CaNi5Ge3 [Cmcm]; r2SCAN meta-GGA; cell volume per atom 14.5 Å^3/atom